DFT results

Task: estimate the DD-PBE0 on r2SCAN geometries result for interstitially incorporated Ni in amorphous Hf2Si2O5N2 (charge +1, Fermi level at the gap centre, ⟨lowest-energy site⟩ averaged over the simulation cells) (remark: not checked against measurements; a learned potential made the glass).
Answer: solution energy (against a free Ni atom) -2.97 eV

Q: What does r2SCAN give for an H atom (neighbours Ga at 1.74 Å (which has 4 O), Zn at 1.79 Å (4 O); nearest O at 2.45 and 2.48 Å) at an O vacancy holding one H (charge 0; as H on metal; the missing O was bonded to 2 In and 1 Zn; nearest metals In at 2.0 Å, In at 2.0 Å, Zn at 2.2 Å, Ga at 2.9 Å and Ga at 3.0 Å) in amorphous InGaZnO4 (remark: not checked against measurements; a learned potential made the glass; it may ionize in a larger cell; this form is never the stable one in HSE06)?
A: The isotropic ¹H hyperfine coupling is 82.9 MHz, the principal ¹H hyperfine value (smallest in size) is 79.6 MHz, the principal ¹H hyperfine value (middle in size) is 80.1 MHz and the principal ¹H hyperfine value (largest in size) is 89.1 MHz.

Task: estimate the rev-vdW-DF2 result for TaH(NH2)Cp2 adsorbed on N-terminated ε-TaN(10-11) (remark: an adsorbate's ring lies on the surface, and has nearly left its metal).
Answer: shortest bond from adsorbate Ta to surface N 2.07 Å, shortest bond from adsorbate Ta to surface Ta 3.00 Å, shortest bond from adsorbate C to surface Ta 2.23 Å, shortest bond from adsorbate H to surface Ta 2.05 Å, shortest bond from adsorbate N to surface Ta 2.33 Å and longest Ta-C bond length within the adsorbate 2.69 Å

Task: estimate the rev-vdW-DF2 result for CH(ads) on NiSi2(111) with Si termination and a precoverage of 15.6 Si/nm² (1.15 nm² surface supercell) (remark: the surface itself rearranges; an adsorbed state may be short-lived).
Answer: shortest bond from adsorbate C to surface Si 1.86 Å and C-H bond length within the adsorbate 1.10 Å

Task: estimate the HSE06 on r2SCAN+rVV10 geometries result for tetragonal P42/nmc ZrO2 co-doped with V on 12.5% of cation sites and N on 6.25% of anion sites (0 GPa, Zr28V4O60N4 quasirandom supercell, single configuration) (remark: not checked against measurements; the tetragonal cell is distorted, and is tetragonal only on average).
Answer: calculated band gap (counting any defect levels) 3.61 eV

Task: estimate the DD-r2SCAN + one-dimensional multiphonon theory with HSE06 coupling result for B on Si's site next to interstitial Mn in diamond cubic Si (Fd-3m) (net spin 5 μB at charge +1 and 4 μB at charge 0) (remark: other routes probably dominate; such values missed their lab check badly, and real capture can be far faster).
Answer: direct multiphonon capture cross-section at 300 K (hole capture at charge 0) 3.4e-23 cm²

Q: What does r2SCAN ΔSCF on r2SCAN+rVV10 geometries give for a C atom (bonded to O and 2 C, and to O of the surface) of intact adsorbed acetone on ZrO2(-111) (monoclinic, hydroxylated, bridging OH at 4.5 nm⁻²) (at a coverage of 0.75/nm²) (remark: not checked against measurements; a bond of the surface opens)?
A: The core-level C 1s binding-energy shift (relative to C bonded to O and 2 C in gaseous acetone) is -1.25 eV, the initial-state part of the C 1s shift (relative to C bonded to O and 2 C in gaseous acetone) is 0.61 eV and the final-state (screening) part of the C 1s shift (relative to C bonded to O and 2 C in gaseous acetone) is -1.86 eV.

Q: What does PBEsol ΔSCF on r2SCAN geometries give for an added Si atom (bonded to 4 O at 1.60 to 1.66 Å; 3.1 Å into the amorphous Al2O3 from the electrode's outer plane) at Si on Al's site (3.1 Å into the amorphous Al2O3 from the electrode's outer plane) in a stack of amorphous Al2O3 between W(110) electrodes with 6.2 more O per nm² (remark: atoms' shifts narrowly missed their lab check; one small model of the interface; the stack has a lower, rebuilt form; includes a wider rearrangement of the stack; the oxide's binding energies are probably too high)?
A: The core-level Si 2p binding energy (from the Fermi level, calibrated to one measured line) is 103.24 eV.